{"compound": "KF2", "space_group": "R-3m", "method": "r2SCAN+rVV10", "largest local moment [μ_B]": 0.48, "volume magnetization μ0M [T]": 0.25, "min(E_non-FM) − EFM [meV per magnetic atom]": 0.0}
{"compound": "Pt2NiMgB", "space_group": "P-62m, no. 189", "method": "r2SCAN", "calculated band gap [eV]": 0.00}
{"compound": "MnSiO4", "space_group": "Cmmm, no. 65", "method": "r2SCAN+U", "calculated Eg (direct) [eV]": 1.63}
{"compound": "GaMn6TbGe5", "space_group": "P-6m2, no. 187", "method": "r2SCAN", "mean atomic volume [Å^3/atom]": 15.4}
{"compound": "technetium mononitride (TcN)", "space_group": "P6_3mc, no. 186", "system": "no spin", "method": "r2SCAN", "bulk modulus [GPa]": 283}
{"compound": "TiCo2Zn", "space_group": "Fm-3m", "method": "PBE", "net magnetization [μ_B/atom]": 0.00}
{"compound": "Be2YbEuSi2", "space_group": "P-3m1, no. 164", "method": "r2SCAN", "net magnetization [μ_B/atom]": 1.18}
{"compound": "AlPtTh", "space_group": "P-62m, no. 189", "method": "r2SCAN", "E_f [eV/atom]": -1.15}
{"compound": "ScLiSi2O6 clinopyroxene", "space_group": "C2/c, no. 15", "method": "HSE06", "calculated band gap [eV]": 7.07}
{"compound": "AuTlBr4", "space_group": "C2/m, no. 12", "method": "r2SCAN+rVV10", "density [g/cm^3]": 6.31, "formation energy ΔEcp relative to the most competing phases [meV per atom]": 17, "energy of cohesion [eV/atom]": 2.45}
{"compound": "Cd2YAs", "space_group": "P4/mmm, no. 123", "method": "r2SCAN", "E_f [eV/atom]": -0.78}
{"compound": "TaZr2UC4", "space_group": "R3m, no. 160", "method": "r2SCAN", "calculated band gap [eV]": 0.00}
{"compound": "V2Ga12Cd3O24", "space_group": "P1, no. 1", "method": "r2SCAN+U", "E_f [eV/atom]": -2.02}
{"compound": "IrGaO4", "space_group": "Cmmm, no. 65", "method": "r2SCAN", "largest local moment [μ_B]": 0.70, "volume magnetization μ0M [T]": 0.00, "magnitude of the spin polarization at the Fermi level [%]": 0.0, "min(E_non-FM) − EFM [meV per magnetic atom]": -69}
{"compound": "AuLiNaSb", "space_group": "Pmmn, no. 59", "method": "HSE06", "calculated Eg (direct) [eV]": 0.68}
{"compound": "Ni2Sc2Si", "space_group": "Fdd2, no. 43", "method": "r2SCAN", "mean atomic volume [Å^3/atom]": 15.4}